Simulation summary

LiNiInF6 (P-31c) by PBE+U → formation energy -2.74 eV per atom
DyLaNi10 (Immm) by PBE → formation energy -0.31 eV per atom